First-principles data

Na₂SnGeCl₆ [R3] (uniaxially strained by -0.5% along [11̄00]) was studied in r²SCAN, where its atomic volume equals 30 Å^3/atom.